We ran r2SCAN on a neutral N interstitial defect in PtNi6Ge (space group P-6m2) (24-site supercell) and found that its max. displacement of host atoms is 0.109 Å.
We ran r2SCAN on a neutral P interstitial in Y4P3Se (space group I4/mmm) (32-atom cell) and found that its max. displacement of host atoms is 0.343 Å.
When a neutral F monovacancy (site 2 of 3) in BaTiF5 (space group C2/c) (42-site supercell) is calculated with r2SCAN, the max. displacement of host atoms is 2.417 Å.
We ran r2SCAN on a neutral Li interstitial in Cd6HgSe7 (space group R3m) (42-atom cell) and found that its max. displacement of host atoms is 0.136 Å.
When a neutral Y-on-La antisite defect (site 3 of 3) in La7YCo3 (space group P3) (33-site supercell) is calculated with PBEsol, the max. displacement of host atoms is 0.073 Å.
When a neutral Li interstitial defect in Sc2Br2Cl (space group C2/m) (30-site supercell) is calculated with r2SCAN+D3(BJ), the max. displacement of host atoms is 0.207 Å.
When a neutral native As interstitial in SrCaAg2As2 (space group P-3m1) (24-site supercell) is calculated with r2SCAN, the max. displacement of host atoms is 1.158 Å.
When a neutral native Ge interstitial in Sn3GeO8 (space group Cm) (36-site supercell) is calculated with r2SCAN (remark: doubtful: a label or description may not fit the structure that was computed), the max. displacement of host atoms is 3.598 Å.
We ran r2SCAN on a neutral H interstitial defect in La2Ru5Si4 (space group Fmmm) (33-site supercell) and found that its max. displacement of host atoms is 0.091 Å.
We ran r2SCAN on a neutral native La interstitial in La3SeS2 (space group P-3m1) (24-site supercell) and found that its max. displacement of host atoms is 0.373 Å.
We ran r2SCAN on a neutral native Ir interstitial in Fr3IrF6 (space group Fm-3m) (30-site supercell) and found that its max. displacement of host atoms is 0.616 Å.
We ran r2SCAN on a neutral native Br interstitial in Ba4PtPdBr2 (space group P2/m) (32-site supercell) and found that its max. displacement of host atoms is 0.717 Å.
When a neutral native Sn interstitial in HfSnS2Se2 (space group C2) (24-site supercell) is calculated with r2SCAN, the max. displacement of host atoms is 0.207 Å.
We ran r2SCAN+D3(BJ) on a neutral native Nb interstitial in Hf3NbS8 (space group P-3m1) (36-site supercell) (remark: doubtful: the result may have an error that comes from the set-up or the analysis) and found that its max. displacement of host atoms is 1.704 Å.
When a neutral native Ca interstitial in SrCa2Ag9 (space group C2/m) (36-site supercell) is calculated with r2SCAN, the max. displacement of host atoms is 1.434 Å.
We ran r2SCAN on a neutral H interstitial in Sc2MnPt9 (space group P4/mmm) (24-atom cell) and found that its max. displacement of host atoms is 0.042 Å.